We ran HISS on Tc on Ga's site in wurtzite GaN (space group P63mc) (net spin 1 μB at charge +1 and 0 μB at charge 0) (remark: such barriers missed their lab check, and real ones can be far lower) and found that its classical activation energy for electron capture at charge +1, from the CC diagram is 0.39 eV, its electron capture barrier from Marcus theory (initial charge state +1) is 0.36 eV and its Marcus barrier for valence-band hole capture by the 0 charge state is 1.80 eV.

We ran DD-r2SCAN on Ruᵢ in monoclinic HfO₂ (space group P2₁/c) (net spin 1 μB at charge +3 and 2 μB at charge +2) (remark: a lower electronic state was found; the spin is unsure; the host also self-traps holes; such barriers missed their lab check, and real ones can be far lower) and found that its classical barrier for hole capture at charge state +2 (configuration-coordinate diagram) is 0.32 eV and its Marcus barrier for valence-band hole capture by the +2 charge state is 0.01 eV.

We ran r2SCAN on Ga on Si's site in beta-Si3N4 (space group P63/m) (net spin 1 μB at charge 0 and 0 μB at charge -1) (remark: from an extrapolated curve; such barriers missed their lab check, and real ones can be far lower) and found that its classical barrier for hole capture at charge state -1 (configuration-coordinate diagram) is 0.03 eV and its Marcus barrier for valence-band hole capture by the -1 charge state is 0.04 eV.

When Co_Si in 4H-SiC (space group P6₃mc) (on the hexagonal site of Si, net spin 3 μB at charge 0 and 4 μB at charge -1, in a metastable form at charge 0) is calculated with r2SCAN (remark: the spin is unsure; a lower electronic state was found; from an extrapolated curve; such barriers missed their lab check, and real ones can be far lower), the classical barrier for hole capture at charge state -1 (configuration-coordinate diagram) is 0.42 eV.

We ran DD-r2SCAN on a vacancy of O next to a vacancy of O in InGaZnO4 (space group P2/m) (with its cations ordered, on the O site with 2 Ga + 2 Zn neighbours at a mean 1.99 Å and the O site with 2 Ga + 2 Zn neighbours at a mean 1.99 Å, net spin 1 μB at charge +1 and 0 μB at charge 0, in a metastable form at charge +1) (remark: one charge is never the lowest (negative U); such barriers missed their lab check, and real ones can be far lower) and found that its classical activation energy for electron capture at charge +1, from the CC diagram is 0.00 eV, its electron capture barrier from Marcus theory (initial charge state +1) is 0.00 eV, its classical barrier for hole capture at charge state 0 (configuration-coordinate diagram) is 0.94 eV and its Marcus barrier for valence-band hole capture by the 0 charge state is 0.75 eV.

We ran DD-r2SCAN on Agᵢ in α-quartz SiO₂ (net spin 0 μB at charge +1 and 1 μB at charge 0) (remark: one charge is never the lowest (negative U); one vibration describes it poorly; from an extrapolated curve; such barriers missed their lab check, and real ones can be far lower) and found that its classical activation energy for electron capture at charge +1, from the CC diagram is 0.65 eV.

We ran HSE06 on Ge on Si's site next to a vacancy of Si in diamond cubic Si (space group Fd-3m) (net spin 1 μB at charge +1 and 0 μB at charge 0) (remark: the spin is unsure; a lower electronic state was found; from an extrapolated curve; such barriers missed their lab check, and real ones can be far lower) and found that its classical activation energy for electron capture at charge +1, from the CC diagram is 0.29 eV, its electron capture barrier from Marcus theory (initial charge state +1) is 0.21 eV and its Marcus barrier for valence-band hole capture by the 0 charge state is 0.03 eV.

When Fe_Ga in monoclinic Ga₂O₃ (on the Ga site with 6 O neighbours at a mean 2.00 Å, net spin 4 μB at charge +1 and 5 μB at charge 0) is calculated with HISS (remark: the spin is unsure; such barriers missed their lab check, and real ones can be far lower), the classical activation energy for electron capture at charge +1, from the CC diagram is 1.61 eV.